{"compound": "triclinic Sb2S3 (diantimony trisulfide)", "space_group": "P-1, triclinic", "system": "isolated sheet, 1-layer", "method": "LDA", "CBM depth below vacuum [eV]": 3.56}
{"compound": "tetragonal YRu2Ge2", "space_group": "I4/mmm, tetragonal", "system": "As-for-Ge substitution, 1-in-10 replacement", "method": "r2SCAN", "substitutional energy [eV]": -0.52}
{"compound": "rhombohedral BaPdNiGa", "space_group": "R3m, rhombohedral", "system": "In-for-Pd substitution, 1-in-8 replacement", "method": "optPBE-vdW", "DOS near EF (about ±0.4 eV) [states/eV per atom]": 0.587}
{"compound": "Ti2TaCo8Al", "space_group": "Pmm2", "system": "V substituting for Ti (next to 2 Al, 12 Co and 2 Ti), 1 in 4", "method": "PBEsol", "DOS near EF (about ±0.4 eV) [states/eV per atom]": 1.397, "spin polarization ratio near the Fermi energy [%]": -10.59, "net μ_spin per cell [Bohr magnetons]": 3.946, "highest spin magnetic moment among all atomic sites [Bohr magnetons]": 0.318}
{"compound": "rhombohedral Tl2InWO3F3", "space_group": "R3, rhombohedral", "method": "PBEsol", "optical absorption threshold at 10 per micron [eV]": 2.835, "reflectance (589 nm) [%]": 18.65, "optical constant n at 589 nm": 2.520, "optical constant k at λ = 589 nm": 0.000, "optical constant n at 193 nm": 1.688, "optical constant k at λ = 193 nm": 1.511}
{"compound": "Hf3Rh2Al3", "space_group": "P-62m", "system": "neutral Rh-on-Hf antisite, 24-atom cell", "method": "r2SCAN+D3(BJ)+SOC", "DOS near EF (about ±0.4 eV) [states/eV per atom]": 0.495}
{"compound": "hexagonal HfNiAl", "space_group": "P-62m, hexagonal", "system": "Ag-for-Ni substitution (6-fold site), 1-in-9 replacement", "method": "MACE-MPA-0 (machine-learned potential)", "substitutional energy [eV]": 1.82}
{"compound": "orthorhombic Sc2Te3 (scandium sesquitelluride)", "space_group": "Fddd, orthorhombic", "system": "(0 0 1) facet, film thickness 18.2 Å", "method": "LDA", "remark": "doubtful: it includes the strain energy of another functional's geometry", "γ_surf [J m-2]": 0.46}
{"compound": "orthorhombic LaNi2SbN", "space_group": "Cmcm, orthorhombic", "system": "(1 0 0) facet, film thickness 3.8 Å", "method": "r2SCAN+rVV10", "electron work function [eV]": 3.13}
{"compound": "WCo2Ni", "space_group": "I-4m2", "method": "r2SCAN", "DOS near EF (about ±0.2 eV) [states/eV per atom]": 0.667, "mean magnitude of the group velocity on the Fermi surface [10⁵ m/s]": 2.687, "spin polarization ratio near the Fermi energy [%]": 9.20, "highest spin magnetic moment among all atomic sites [Bohr magnetons]": 1.477}
{"compound": "tetragonal PtPdSi", "space_group": "P4/nmm, tetragonal", "system": "neutral Pd-on-Si antisite defect, 24-site supercell, all Δμ = 0 relative to the elemental phases", "method": "r2SCAN", "defect formation enthalpy ΔHf [eV]": 2.32}
{"compound": "tetragonal WCo2Ga", "space_group": "P4/mmm, tetragonal", "system": "neutral Ga-on-W antisite defect, 32-site supercell, all Δμ = 0 relative to the elemental phases", "method": "HSE06", "remark": "doubtful: it includes the strain energy of another functional's geometry", "defect formation enthalpy ΔHf [eV]": 0.21}
{"compound": "hexagonal CaNi2Ga", "space_group": "P63/mmc, hexagonal", "system": "(10-10) facet, film thickness 3.5 Å", "method": "HSE06", "electron work function [eV]": 3.10}
{"compound": "tetragonal BaCaZn", "space_group": "P4/mmm, tetragonal", "method": "HSE06", "formation energy [eV atom⁻¹]": -0.11}
{"compound": "orthorhombic La3PSe2", "space_group": "Immm, orthorhombic", "system": "neutral P-on-Se antisite defect, 30-atom supercell", "method": "TASK", "DOS near EF (about ±0.4 eV) [states/eV per atom]": 0.395}
{"compound": "trigonal Mg2ScPd2", "space_group": "P-3m1, trigonal", "system": "Zn-for-Mg substitution, 1-in-12 replacement", "method": "PBEsol", "DOS near EF (about ±0.4 eV) [states/eV per atom]": 0.546}